DFT results

unimolecular rate theory on PBE0-D3(BJ) run on gaseous PhMe, 10 Pa diluted in 100 Pa N2 (remark: the same calculation in ωB97M-V missed its lab check on main-group rates; faster routes may be missing) finished: log10 of an upper bound on the total one-step unimolecular decomposition rate in s⁻¹ (100 °C) = -34.5, log10 of an upper bound on the total one-step unimolecular decomposition rate in s⁻¹ (200 °C) = -23.8, log10 of an upper bound on the total one-step unimolecular decomposition rate in s⁻¹ (300 °C) = -16.7, log10 of an upper bound on the total one-step unimolecular decomposition rate in s⁻¹ (400 °C) = -11.8, temperature at which an upper bound on the total one-step unimolecular decomposition rate reaches 0.01 s⁻¹ = 750 °C
unimolecular rate theory on r²SCAN-D4//PBE0-D3(BJ) run on gaseous SiBr2, 10 Pa in 100 Pa of N2 (remark: the same calculation in ωB97M-V missed its lab check on main-group rates) finished: log10 of an upper bound on the total one-step unimolecular decomposition rate in s⁻¹ (100 °C) = -40.1, log10 of an upper bound on the total one-step unimolecular decomposition rate in s⁻¹ (200 °C) = -29.6, log10 of an upper bound on the total one-step unimolecular decomposition rate in s⁻¹ (300 °C) = -22.8, log10 of an upper bound on the total one-step unimolecular decomposition rate in s⁻¹ (400 °C) = -18.1
unimolecular rate theory on ωB97M-V//PBE0-D3(BJ) run on gaseous CH3NHCN, 10 Pa diluted in 100 Pa N2 (remark: this method missed its lab check on main-group rates; faster routes may be missing) finished: log10 of an upper bound on the total one-step unimolecular decomposition rate in s⁻¹ (100 °C) = -27.0, log10 of an upper bound on the total one-step unimolecular decomposition rate in s⁻¹ (200 °C) = -17.8, log10 of an upper bound on the total one-step unimolecular decomposition rate in s⁻¹ (300 °C) = -11.9, log10 of an upper bound on the total one-step unimolecular decomposition rate in s⁻¹ (400 °C) = -7.9, temperature at which an upper bound on the total one-step unimolecular decomposition rate reaches 0.01 s⁻¹ = 650 °C
unimolecular rate theory on ωB97M-V//PBE0-D3(BJ) run on gaseous IrF6, 10 Pa diluted in 100 Pa N2 (remark: this method missed its lab check on main-group rates) finished: log10 of an upper bound on the total one-step unimolecular decomposition rate in s⁻¹ (100 °C) = -20.8, log10 of an upper bound on the total one-step unimolecular decomposition rate in s⁻¹ (200 °C) = -12.5, log10 of an upper bound on the total one-step unimolecular decomposition rate in s⁻¹ (300 °C) = -7.4, log10 of an upper bound on the total one-step unimolecular decomposition rate in s⁻¹ (400 °C) = -4.0, temperature at which an upper bound on the total one-step unimolecular decomposition rate reaches 0.01 s⁻¹ = 480 °C